Crystal & Case & Theory & Remark & Result \\
\hline
Zr substituting for Ni at the Σ3 (111)[1-10] symmetric tilt grain boundary in CsCl-type NiAl & one solute atom per 0.57 nm² & r2SCAN meta-GGA & not checked against measurements & segregation energy from a substitutional site in bulk NiAl (negative if bound) (most stable site) -0.94 eV \\
substitutional S on Ni sites at the NiAl(110)/O-terminated α-quartz SiO$_2$(0001) coincidence interface & substituting on the most open Ni site, one solute atom per 1.74 nm², matched at 15:8 surface cells, rotated by 30°, SiO$_2$ strained by 2.9% and 0.8% & r2SCAN meta-GGA & not checked against measurements; an idealized interface, with no sites tried inside the SiO2; the partner has distorted & segregation energy from a substitutional site in bulk NiAl (negative if bound) -3.33 eV \\